First-principles data

| compound | space group | system | functional | electron work function [eV] |
|---|---|---|---|---|
| Ti2Ni2Al | P4/mbm | (100) surface, 13.4 Å film | HSE06 | 3.9 |
| Pd2NiAu3Sn6 | C2/m | (110) surface, 8.1 Å film | SOGGA | 4.4 |